DFT results

Q: What does DFT-PBEsol give for CuCo<sub>7</sub> (Fm-3m, cubic) (remark: without LO-TO splitting)?
A: The highest-frequency Γ mode without LO–TO splitting is 297 cm-1.

Task: estimate the HSEsol+SOC result for Ag3Te2 (P4mm).
Answer: V/N 24.1 Å³/atom

Task: estimate the optB88-vdW result for HgPt<sub>2</sub>Fe (P4/mmm, tetragonal) (on the lattice of FePt2Zn).
Answer: magnetization M 0.85 μB/atom

Task: estimate the DFT-PBEsol result for CuMo<sub>2</sub>Ti<sub>3</sub> (P4/mmm, tetragonal).
Answer: bulk modulus B 164 GPa

Q: What does DFT-PBEsol give for RhIrBaO<sub>6</sub> (P312, trigonal)?
A: The N(E) within ~0.2 eV of E<sub>F</sub> is 0.661 states/eV per atom.

Q: What does DFT-PBEsol give for NbVO5 (Pmn21) (+2.4% biaxial strain in the (001) plane) (remark: without LO-TO splitting)?
A: The highest-frequency Γ mode without LO–TO splitting is 978 cm-1.

Task: estimate the PET-OMat-S (machine-learned potential) result for Nb<sub>3</sub>Zr<sub>4</sub> (I4/mmm, tetragonal) (on the lattice of Ta4Nb3) (remark: without LO-TO splitting).
Answer: highest-frequency Γ mode without LO–TO splitting 208 cm-1

Q: What does r²SCAN+D3(BJ) give for H<sub>2</sub>As<sub>2</sub>ZrO<sub>6</sub> (P-3m1, trigonal)?
A: The harmonic average of the effective mass of holes over crystal directions is 1.976 m₀.